Computed values

bilayer of α-In2Se3 (fourfold side up) on α-In2Se3 (fourfold side down) in AbBcA AcBbA stacking, compressive normal stress of 2 GPa across the layers, letters run bottom to top, capital letters denote anions
functional: optB86b-vdW
remark: not checked against measurements; a layer's own planes slip at some shifts, so it may keep its form only by symmetry; sensitive to the choice of valence shells
energy (enthalpy) relative to AbBcA BaCcB stacking: 258.04 meV per unit cell
interlayer spacing between the facing atomic planes: 3.465 Å